First-principles data

- ordered Ga0.5Al0.5Sb0.75As0.25 (No. 8): PW91 (remark: doubtful: it includes the strain energy of another functional's geometry) GaAlSb2–GaAlAs2 mixing energy (Cm endmembers as reference) 19.86 meV per atom